Calculated properties

Task: estimate the DFT-r2SCAN result for amorphous Ni80Al14P6 (remark: a learned potential made the glass; some cells are partly ordered).
Answer: cv (harmonic, 100 K) 0.244 J g⁻¹ K⁻¹, cv (harmonic, 150 K) 0.335 J g⁻¹ K⁻¹, cv (harmonic, 200 K) 0.384 J g⁻¹ K⁻¹, cv (harmonic, 250 K) 0.412 J g⁻¹ K⁻¹, cv (harmonic, 300 K) 0.429 J g⁻¹ K⁻¹ and cv (harmonic, 400 K) 0.448 J g⁻¹ K⁻¹

Q: What does r2SCAN+rVV10 give for amorphous (Ta₂O₅)₀.₅₆₁(SiO₂)₀.₃₇₄(Al₂O₃)₀.₀₆₅ (remark: a learned potential made the glass)?
A: The glass-limit thermal conductivity at 300 K from Cahill's formula is 0.77 W m⁻¹ K⁻¹, the high-temperature minimum thermal conductivity (Cahill model) is 0.82 W m⁻¹ K⁻¹, the longitudinal speed of sound is 4.03 km/s and the transverse speed of sound is 2.33 km/s.

Q: What does r2SCAN+rVV10 give for amorphous Zr45Sc29Ta19Mg7 oxide (remark: a learned potential made the glass)?
A: The ρ is 5.65 g/cm³.

Task: estimate the r2SCAN+rVV10 result for amorphous Sb₂₈Te₁₀Se₆₂ (at.%) (remark: a learned potential made the glass; this method failed its lab check; its conductivities tend to be low).
Answer: Allen–Feldman thermal conductivity κAF at T = 100 K 0.147 W m⁻¹ K⁻¹, Allen–Feldman thermal conductivity κAF at T = 150 K 0.156 W m⁻¹ K⁻¹, Allen–Feldman thermal conductivity κAF at T = 200 K 0.159 W m⁻¹ K⁻¹, Allen–Feldman thermal conductivity κAF at T = 250 K 0.161 W m⁻¹ K⁻¹, Allen–Feldman thermal conductivity κAF at T = 400 K 0.163 W m⁻¹ K⁻¹ and Allen–Feldman thermal conductivity κAF at T = 500 K 0.164 W m⁻¹ K⁻¹

Q: What does r2SCAN+rVV10 give for amorphous B₄₀C₅₅H₅ (ρ = 2.449 g/cm³) (remark: a learned potential made the glass; this method failed its lab check; its conductivities tend to be low)?
A: The Allen-Feldman thermal conductivity at 300 K is 1.75 W m⁻¹ K⁻¹ and the Dth at 300 K is 0.772 mm²/s.

Task: estimate the r2SCAN+rVV10 result for amorphous Al45Si25Ge19La11 oxide (remark: a learned potential made the glass).
Answer: cv (harmonic, 500 K) 0.744 J g⁻¹ K⁻¹ and cv (harmonic, 600 K) 0.782 J g⁻¹ K⁻¹

Q: What does r2SCAN+rVV10 give for amorphous Al50Hf50 oxide (remark: a learned potential made the glass)?
A: The ρ is 6.90 g/cm³.

Q: What does r2SCAN+rVV10 give for amorphous (SiO₂)₀.₇₂₉(B₂O₃)₀.₁₀₅(GeO₂)₀.₁₆₆ (remark: a learned potential made the glass; the cells have voids)?
A: The electronic dielectric constant is 2.15 and the static dielectric constant ε0 is 3.85.

Task: estimate the DFT-r2SCAN result for amorphous Fe56P24B20 (remark: a learned potential made the glass).
Answer: ρ 6.349 g/cm³, mean coordination 10.415, average nearest-neighbor bond length 2.393 angstrom and formation energy -0.067 eV/atom

Q: What does DFT-HSE06 give for amorphous Ge₁₄As₂₃Te₅₁Se₁₂ (at.%) (remark: a learned potential made the glass)?
A: The computed band gap (tail states excluded) is 1.413 eV.

Task: estimate the r2SCAN+rVV10 result for amorphous Sb₃₉Te₆₁ (at.%) (remark: a learned potential made the glass).
Answer: ρ 5.85 g/cm³

Task: estimate the DFT-HSE06 result for a hafnium atom occupying a niobium site in amorphous O₇₁.₄₃Nb₂₈.₅₇ (remark: this method failed its lab check; a learned potential made the glass; the carrier often lies away from the defect).
Answer: standard deviation of the (-1/-2) charge transition level above the VBM across sites 0.11 eV

Q: What does DFT-HSE06 give for a cobalt atom occupying a silicon site in amorphous O₆₆.₆₇Hf₁₆.₆₇Si₁₆.₆₇ (mean over sites) (remark: this method failed its lab check; a learned potential made the glass; only 3 of 6 sites gave a value)?
A: The effective U for charge state 0 is 1.65 eV.

Q: What does DFT-r2SCAN give for amorphous (Al₂O₃)₀.₃₇₉(ZnO)₀.₄₈₃(SiO₂)₀.₁₃₈ (remark: a learned potential made the glass)?
A: The static dielectric constant ε0 is 9.701.

Task: estimate the r2SCAN+rVV10 result for amorphous (La₂O₃)₀.₃₆₂(HfO₂)₀.₄₆₂(Al₂O₃)₀.₁₇₇ (remark: a learned potential made the glass; this method failed its lab check; its conductivities tend to be low).
Answer: Allen-Feldman thermal conductivity at 300 K 0.740 W m⁻¹ K⁻¹ and Dth at 300 K 0.328 mm²/s

Task: estimate the r2SCAN+rVV10 result for amorphous Sn8Te85S7 (remark: a learned potential made the glass; this method failed its lab check; its conductivities tend to be low).
Answer: Allen–Feldman thermal conductivity κAF at T = 600 K 0.148 W m⁻¹ K⁻¹

Task: estimate the r2SCAN+rVV10 result for amorphous (In₂O₃)₀.₄₇₁(HfO₂)₀.₂₇₉(SiO₂)₀.₂₅ (remark: a learned potential made the glass).
Answer: cv (harmonic, 500 K) 0.425 J g⁻¹ K⁻¹ and cv (harmonic, 600 K) 0.440 J g⁻¹ K⁻¹

Q: What does r2SCAN with HSE06's shift give for amorphous (Al₂O₃)₀.₅₄₆(CaO)₀.₃₁₉(P₂O₅)₀.₁₃₄ (remark: a learned potential made the glass)?
A: The computed Tauc-plot optical bandgap is 5.988 eV and the index of refraction at 633 nm is 1.627.

Q: What does DFT-r2SCAN give for amorphous (SiO₂)₀.₇₁₈(Al₂O₃)₀.₂₈₂ (remark: a learned potential made the glass)?
A: The static dielectric constant ε0 is 5.100.

Q: What does DFT-r2SCAN give for amorphous Mo₄₆Ni₂₇W₂₇ (at.%) (remark: a learned potential made the glass)?
A: The ρ is 12.5 g/cm³.

Task: estimate the r2SCAN+rVV10 result for amorphous (Al₂O₃)₀.₁₉₉(Ta₂O₅)₀.₀₄₃(TeO₂)₀.₇₅₈ (remark: a learned potential made the glass).
Answer: cv (harmonic, 100 K) 0.185 J g⁻¹ K⁻¹, cv (harmonic, 150 K) 0.265 J g⁻¹ K⁻¹, cv (harmonic, 200 K) 0.327 J g⁻¹ K⁻¹, cv (harmonic, 250 K) 0.375 J g⁻¹ K⁻¹, cv (harmonic, 300 K) 0.411 J g⁻¹ K⁻¹ and cv (harmonic, 400 K) 0.460 J g⁻¹ K⁻¹

Task: estimate the r2SCAN+rVV10 result for amorphous Ge18As9Te73 (remark: a learned potential made the glass).
Answer: ρ 5.452 g/cm³, E-modulus 20.468 GPa, mean coordination 2.561, average nearest-neighbor bond length 2.694 angstrom and formation energy 0.077 eV/atom

Q: What does r2SCAN+rVV10 give for amorphous ZnO–In₂O₃ (71.8 mol% ZnO, 28.2 mol% In₂O₃) (remark: a learned potential made the glass)?
A: The cv (harmonic, 100 K) is 0.198 J g⁻¹ K⁻¹, the cv (harmonic, 150 K) is 0.282 J g⁻¹ K⁻¹, the cv (harmonic, 200 K) is 0.344 J g⁻¹ K⁻¹, the cv (harmonic, 250 K) is 0.388 J g⁻¹ K⁻¹, the cv (harmonic, 300 K) is 0.419 J g⁻¹ K⁻¹ and the cv (harmonic, 400 K) is 0.456 J g⁻¹ K⁻¹.

Task: estimate the r2SCAN with HSE06's shift result for amorphous (SnO₂)₀.₈₃(Al₂O₃)₀.₀₈₈(In₂O₃)₀.₀₈₂ (remark: a learned potential made the glass).
Answer: computed Tauc-plot optical bandgap 2.428 eV and index of refraction at 633 nm 2.031

Q: What does DFT-r2SCAN give for amorphous Mo₅₈Ti₉N₃₃ (at.%) (remark: a learned potential made the glass; some cells are partly ordered; this method failed its lab check)?
A: The κ_tot at 100 K is 1.79 W m⁻¹ K⁻¹, the κ_tot at 150 K is 2.53 W m⁻¹ K⁻¹, the κ_tot at 200 K is 3.23 W m⁻¹ K⁻¹, the κ_tot at 250 K is 3.92 W m⁻¹ K⁻¹, the κ_tot at 400 K is 5.98 W m⁻¹ K⁻¹ and the κ_tot at 500 K is 7.40 W m⁻¹ K⁻¹.

Task: estimate the r2SCAN with HSE06's shift result for amorphous SnO₂–ZnO (56 mol% SnO₂, 44 mol% ZnO) (remark: a learned potential made the glass).
Answer: index of refraction at 633 nm 2.084

Q: What does r2SCAN+rVV10 give for amorphous Si₀.₇₈Zr₀.₂₂O₀.₇₁N₀.₈₆ (remark: a learned potential made the glass)?
A: The ρ is 3.40 g/cm³.

Q: What does r2SCAN with HSE06's shift give for amorphous (Ta₂O₅)₀.₆₀₃(HfO₂)₀.₃₄₇(Lu₂O₃)₀.₀₅ (remark: a learned potential made the glass)?
A: The computed Tauc-plot optical bandgap is 4.709 eV and the index of refraction at 633 nm is 2.066.

Task: estimate the r2SCAN with HSE06's shift result for amorphous Al67Si25Sr8 oxide (remark: a learned potential made the glass).
Answer: computed Tauc-plot optical bandgap 5.833 eV and index of refraction at 633 nm 1.627

Q: What does r2SCAN+rVV10 give for amorphous Si50K30Ge20 oxide (remark: a learned potential made the glass; the cells have voids)?
A: The average Born dynamical charge of germanium is 3.01 e, the average Born dynamical charge of potassium is 1.18 e, the average Born dynamical charge of oxygen is -1.61 e and the average Born dynamical charge of silicon is 3.07 e.

Q: What does r2SCAN+rVV10 give for amorphous Ge22Sn12Te66 (remark: a learned potential made the glass)?
A: The ρ is 5.681 g/cm³, the E-modulus is 24.158 GPa, the mean coordination is 2.760, the average nearest-neighbor bond length is 2.788 angstrom and the formation energy is -0.001 eV/atom.

Task: estimate the r2SCAN+rVV10 result for amorphous (Bi₂O₃)₀.₃₀₅(Ta₂O₅)₀.₂₅₈(HfO₂)₀.₄₃₈ (remark: a learned potential made the glass; this method failed its lab check; its conductivities tend to be low).
Answer: Allen–Feldman thermal conductivity κAF at T = 100 K 0.328 W m⁻¹ K⁻¹, Allen–Feldman thermal conductivity κAF at T = 150 K 0.444 W m⁻¹ K⁻¹, Allen–Feldman thermal conductivity κAF at T = 200 K 0.534 W m⁻¹ K⁻¹, Allen–Feldman thermal conductivity κAF at T = 250 K 0.601 W m⁻¹ K⁻¹, Allen–Feldman thermal conductivity κAF at T = 400 K 0.709 W m⁻¹ K⁻¹ and Allen–Feldman thermal conductivity κAF at T = 500 K 0.742 W m⁻¹ K⁻¹